NiGa2O4 (P4122) by r²SCAN+U -> ΔH<sub>f</sub> -1.95 eV per atom
LiGaS2 (Pna21) by r2SCAN meta-GGA -> ΔH<sub>f</sub> -1.19 eV per atom
orthorhombic Nd<sub>3</sub>NS<sub>3</sub> (Pnma) by r2SCAN meta-GGA -> ΔH<sub>f</sub> -2.21 eV per atom
GdBiO4 (P21/c) by r2SCAN meta-GGA -> ΔH<sub>f</sub> -2.16 eV per atom
rhombohedral MnSO<sub>3</sub> (R-3) by r²SCAN+U -> ΔH<sub>f</sub> -1.69 eV per atom
rhombohedral MoSiP<sub>3</sub>O<sub>11</sub> (R-3c) by r²SCAN+U -> ΔH<sub>f</sub> -2.52 eV per atom
CuV3O8 (Cm) by r2SCAN meta-GGA -> ΔH<sub>f</sub> -2.20 eV per atom
orthorhombic HfZrGa (Fmmm) by r2SCAN meta-GGA -> ΔH<sub>f</sub> -0.50 eV per atom
monoclinic BeP<sub>2</sub> (P2<sub>1</sub>/c) by r2SCAN meta-GGA -> ΔH<sub>f</sub> -0.40 eV per atom
1:2 ordered perovskite Ba<sub>3</sub>CaTa<sub>2</sub>O<sub>9</sub> by r2SCAN meta-GGA -> ΔH<sub>f</sub> -3.35 eV per atom
trigonal K<sub>2</sub>BaMnV<sub>2</sub>O<sub>8</sub> (P-3m1) by r²SCAN+U -> ΔH<sub>f</sub> -2.60 eV per atom
tetragonal Li<sub>4</sub>RhH<sub>4</sub> (I4/m) by r2SCAN meta-GGA -> ΔH<sub>f</sub> -0.46 eV per atom
orthorhombic BaTm<sub>2</sub>O<sub>4</sub> (Pnma) by r2SCAN meta-GGA -> ΔH<sub>f</sub> -3.68 eV per atom
monoclinic Na<sub>3</sub>Nd<sub>2</sub>PaTe<sub>6</sub> (C2/m) by r²SCAN+rVV10 -> ΔH<sub>f</sub> -1.40 eV per atom
monoclinic RhSbS<sub>4</sub> (C2/m) by r²SCAN+rVV10 -> ΔH<sub>f</sub> -0.46 eV per atom
monoclinic Li<sub>6</sub>PS<sub>5</sub>I (Cc) by r2SCAN meta-GGA -> ΔH<sub>f</sub> -1.23 eV per atom